DFT results

Q: What does DFT-r2SCAN give for the (110) surface of AuCuAl4 (Cmme) (8.8 Å film) (remark: doubtful: it includes the strain energy of another functional's geometry)?
A: The E_surf is 0.91 J m⁻².

Task: estimate the PW91 result for the (001) TiPtSi surface (Pnma, #62) (film thickness 14.8 Å) (remark: doubtful: it includes the strain energy of another functional's geometry).
Answer: E_surf 2.35 J m⁻²

Q: What does SevenNet-0 (machine-learned potential) give for the (11-20) PtAgCu3 surface (R3m, #160) (film thickness 5.5 Å)?
A: The E_surf is 1.39 J m⁻².

Task: estimate the DFT-PBE result for the (11-20) ZnSnPAs surface (R3m, #160) (film thickness 4.1 Å).
Answer: E_surf 0.41 J m⁻²

Task: estimate the SevenNet-0+D3(BJ) (machine-learned potential) result for the (001) Mg2ZnO3 surface (Immm, #71) (film thickness 9.1 Å).
Answer: E_surf 2.51 J m⁻²

Q: What does PET-OMat-S (machine-learned potential) give for the (100) CrNi3 surface (I4/mmm, #139) (film thickness 3.5 Å) (remark: not the ground state)?
A: The E_surf is 2.61 J m⁻².

Task: estimate the PW91 result for the (110) rocksalt ZrC surface (film thickness 8.3 Å) (remark: doubtful: it includes the strain energy of another functional's geometry).
Answer: E_surf 3.36 J m⁻²
Experimentally, ZrC (Fm-3m) has a mean surface energy of 0.9 J/m².

Task: estimate the WC result for the (11-20) TaAl surface (P-6m2, #187) (film thickness 5.9 Å) (remark: doubtful: it includes the strain energy of another functional's geometry).
Answer: E_surf 2.21 J m⁻²

Q: What does SevenNet-l3i5 (machine-learned potential) give for the (110) Fe3C2 surface (I4/mmm, #139) (film thickness 6.0 Å)?
A: The E_surf is 0.93 J m⁻².

Q: What does SevenNet-0 (machine-learned potential) give for the (11-20) InAlAsSb surface (R3m, #160) (film thickness 6.5 Å)?
A: The E_surf is 0.34 J m⁻².

Task: estimate the MEAM (force field) result for the (110) B1 TiC surface (film thickness 12.3 Å).
Answer: E_surf 3.69 J m⁻²
In experiments on TiC (Fm-3m), the mean surface energy is 1.19 J/m² (face).

Task: estimate the DFT-PBE result for the (10-10) TiMoC2 surface (R-3m, #166) (film thickness 4.4 Å).
Answer: E_surf 3.33 J m⁻²

Q: What does SevenNet-l3i5 (machine-learned potential) give for the (100) GeSiO4 surface (Pmn21, #31) (film thickness 7.0 Å)?
A: The E_surf is 2.11 J m⁻².

Q: What does DFT (LDA) give for the (11-20) surface of Hg2SSe (P3m1) (8.5 Å film) (remark: doubtful: it includes the strain energy of another functional's geometry)?
A: The E_surf is 0.26 J m⁻².

Q: What does EAM (force field) give for the (100) CoFe surface (Cmmm, #65) (film thickness 9.9 Å)?
A: The E_surf is 2.00 J m⁻².

Task: estimate the PET-OMat-S (machine-learned potential) result for the (10-10) surface of ZrTi2N3 (P-3m1) (8.0 Å film).
Answer: E_surf 2.42 J m⁻²

Q: What does DFT-PBE give for the (10-10) surface of CdS (P63/mmc) (9.9 Å film) (remark: doubtful: it includes the strain energy of another functional's geometry)?
A: The E_surf is 0.40 J m⁻².

Task: estimate the DFT-PBEsol result for the (001) surface of Ag (Fm-3m) (10.1 Å film).
Answer: E_surf 1.10 J m⁻²
As measured, Ag (Fm-3m) has a mean surface energy of 1.13 J/m².

Task: estimate the r2SCAN+SOC result for the (010) TiTaSi4 surface (Amm2, #38) (film thickness 5.3 Å) (remark: doubtful: it includes the strain energy of another functional's geometry).
Answer: E_surf 2.03 J m⁻²

Task: estimate the DFT-PBEsol result for the (100) BaSi surface (Cmcm, #63) (film thickness 4.9 Å).
Answer: E_surf 0.74 J m⁻²

Q: What does DFT-PBE give for the (11-20) θ-TaN surface (film thickness 7.3 Å) (remark: doubtful: it includes the strain energy of another functional's geometry)?
A: The E_surf is 3.28 J m⁻².

Q: What does DFT (LDA) give for the (11-20) LaHg2 surface (P6/mmm, #191) (film thickness 5.0 Å)?
A: The E_surf is 1.07 J m⁻².

Q: What does MACE-MPA-0+D3(BJ) (machine-learned potential) give for the (11-20) Ti2Pt2GeSi surface (R3m, #160) (film thickness 6.2 Å)?
A: The E_surf is 2.26 J m⁻².

Q: What does MACE-MPA-0 (machine-learned potential) give for the (001) surface of Cr (Im-3m) (7.0 Å film)?
A: The E_surf is 3.44 J m⁻².
As measured, Cr (Im-3m) has a mean surface energy of 2.3 J/m² (at the melting point).